{"formula": "Sr2HfO4", "sg": "Pbam", "case": "+1.5% biaxial strain in the (001) plane", "xc": "vdW-DF3-opt1", "energy relative to the unstrained cell [meV/atom]": 4.857, "mean in-plane stress, positive in tension [GPa]": 3.612}
{"formula": "A15 Ta3Sn", "case": "-1.5% [111] uniaxial strain", "xc": "DFT (LDA)", "remark": "doubtful: the k-mesh, or the interpolation on it, may be too coarse", "energy relative to the unstrained cell [meV/atom]": -2.518, "uniaxial stress, positive in tension [GPa]": 0.772}
{"formula": "monoclinic Pb3S2Se", "sg": "C2/c", "case": "(001) in-plane biaxial strain of -2.4%, no out-of-plane cell relaxation", "xc": "PET-OMat-S (machine-learned potential)", "energy relative to the unstrained cell [meV/atom]": 11.23, "mean in-plane stress, positive in tension [GPa]": -2.799}
{"formula": "orthorhombic Al4NP3", "sg": "Amm2", "case": "(001) in-plane biaxial strain of +1.5%", "xc": "GFN1-xTB (tight binding)", "energy relative to the unstrained cell [meV/atom]": 2.677, "mean in-plane stress, positive in tension [GPa]": 1.453}
{"formula": "wurtzite ZnTe", "case": "+5.4% [1-100]/[11-20] shear strain", "xc": "optB88-vdW", "energy relative to the unstrained cell [meV/atom]": 5.606, "shear stress [GPa]": 1.119}
{"formula": "CsBrF2", "sg": "R-3m", "case": "-0.75% biaxial strain in the (0001) plane", "xc": "r2SCAN+D3(BJ)", "energy relative to the unstrained cell [meV/atom]": 0.572, "mean in-plane stress, positive in tension [GPa]": -0.283}
{"formula": "AlB2N3", "sg": "Cmc21", "case": "+3% biaxial strain in the (001) plane, other dimensions held", "xc": "PET-OMat-S (machine-learned potential)", "energy relative to the unstrained cell [meV/atom]": 29.64, "mean in-plane stress, positive in tension [GPa]": 20.18}
{"formula": "orthorhombic Sr2TaNO3", "sg": "Cmcm", "case": "(010) in-plane biaxial strain of -1.2%", "xc": "DFT-PBEsol", "energy relative to the unstrained cell [meV/atom]": 3.488, "mean in-plane stress, positive in tension [GPa]": -3.242}